DFT results

Calculations on a Si vacancy near the pseudomorphic Si0.5Ge0.5/Si(001) interface (z = 3.5 Å into Si0.5Ge0.5, with z = 0 at interface 1, site surrounded by 2 Ge and 2 Si nearest neighbours) with HSE06 (remark: one site in one model; this method missed its lab check) yield an effective correlation energy U (charge -1) of 0.14 eV.